Calculated properties

- Ba4La4SbAs3 [Amm2]: r2SCAN polycrystalline shear wave velocity 1.740 km/s, elastic-constant Debye temperature TD 177.0 K
- AgNi2GaF8 [Cmmm], neutral gallium-on-nickel antisite, supercell size: 24 atoms: MGGAC (remark: doubtful: the moment doesn't fit the electron count, so bands are partly filled on this k-mesh) net spin magnetisation per cell 5.343 Bohr magnetons, largest single-site spin moment (m_max) 1.756 Bohr magnetons